With optB88-vdW, we obtain for CaYB₄ (P6/mmm) (keeping the CaScB₄ lattice) a calculated VBM–CBM gap of 0.0 eV.
Calculations on ordered Ga₀.₅Al₀.₅Sb (I4̄2d) with HSE06 yield a calculated VBM–CBM gap of 1.4 eV.